{"formula": "LaBiO2Se", "sg": "P2_1/m", "xc": "r²SCAN", "shortest bond length from La to its first coordination sphere [Å]": 2.400, "longest La–neighbour distance in the first coordination sphere [Å]": 2.423}